First-principles data

RaZnAlSbTe$_2$ in P222$_1$
functional: HSE06
theoretical band gap: 1.42 eV

Zr$_2$MoAl$_3$ in P4/mmm
functional: r²SCAN
net moment: 0.00 μB/atom